Calculations on a P substitutional on N neighboring an As substitutional on N in wurtzite GaN (P6_3mc, hexagonal) (charge +1, spin 1/2, about C1 symmetry, nucleus: Ga with 2 N at 1.87 Å, 1 P at 2.23 Å and 1 As at 2.30 Å, 2.3 Å from the atom with the most spin) with PBEsol on HSE06 geometries (remark: the isotropic part lacks core polarization) yield a Fermi contact term for ⁶⁹Ga of -27.5 MHz and a dipolar hyperfine coupling T(⁶⁹Ga) (A∥ = A_iso + 2T) of 23.4 MHz.